DFT results

corundum (Al2O3), (O_i + Ga_Al) complex, charge +1, spin 1/2, about C1 symmetry, nucleus: Al with 6 O at 1.76 to 1.96 Å, 1.77 Å from the atom with the most spin by HSE06 hybrid DFT (remark: the isotropic part lacks core polarization) => isotropic ²⁷Al HFCC -17.0 MHz, b(²⁷Al) = (A∥ − A_iso)/2 1.83 MHz
wurtzite AlN [P63mc], (Mg_Al + C_N) complex, charge +1, spin 1/2, about C1 symmetry, nucleus: Al with 4 N at 1.87 to 1.99 Å, 3.0 Å from the atom with the most spin by r2SCAN on HSE06 geometries (remark: this charge is never the stable one; the isotropic part lacks core polarization) => isotropic ²⁷Al HFCC 26.6 MHz, b(²⁷Al) = (A∥ − A_iso)/2 2.63 MHz